A neutral Ca vacancy (site 2 of 2) in Ca3YHf2As6 (C2/m) (36-atom cell) was studied in HSE12s, where its density of states within about 0.4 eV of the Fermi level equals 0.317 states/eV per atom.

Within PET-MAD-S 1.6 (machine-learned potential), WRh2 (I41/amd) (remark: without LO-TO splitting) is found to have a highest zone-center phonon of 232 cm-1.

Within HSE06, V_Mo⁰ (site 2 of 4) in Mo₂STe₃ (No. 25) (24-site supercell) is found to have a calculated gap between filled and empty levels of 0.026 eV.

The (100) surface of AuCu2Zn (I4/mmm) (3.8 Å film) was studied in HSE06 (remark: doubtful), where its work function equals 4.58 eV.